With rev-vdW-DF2//r2SCAN+rVV10, we obtain for a neutral Y atom on Al's site in AlN(000-1) under H coverage (one top atom in four left bare, the rest capped with H, 1.00 nm² cell) (remark: r2SCAN+rVV10 missed its lab check; includes a rearrangement of the surface) a segregation energy from the sixth atomic layer to the fourth atomic layer (negative if favourable) of -0.33 eV.